Calculated properties

formula & space group & case & theory & remark & conduction-band effective mass [m_e] \\
\hline
C₆H₆N₂O₄S & Cc & - & GLLB-SC & doubtful & 7.40 \\
InAlSe₂ & I4̄2d & under 2 GPa & WC & - & 0.30 \\
2H-MoTe₂ & P6₃/mmc & biaxially strained by +0.75% in the (112̄0) plane & rVV10 & doubtful & 0.56 \\
C12H14N4O6Zn & P-1 & at 0.5 GPa & SG4 & - & 1.76 \\
Cd4BeS5 & R3m & - & r²SCAN & - & 0.19 \\
NaMg₂AlSeS₃ & Cm & biaxially strained by -2% in the (010) plane & mTASK & - & 0.48 \\
BaSr₃O₃ & Imm2 & biaxially strained by -0.5% in the (001) plane & r²SCAN & doubtful & 0.34 \\
Ag2GeS3 & Cmc21 & - & r²SCAN & - & 0.17 \\
N & Immm & under 1.5 GPa & LDA & - & 1.83 \\
KZnSbBr₂Cl₄ & C2 & - & PBEsol & doubtful & 1.05 \\
Ge2Bi2Se5 & - & sheet, +1% biaxial strain in its plane & LDA & - & 0.11 \\
ZrTiO₄ & I4₁md & under 3 GPa & PBEsol & - & 1.09 \\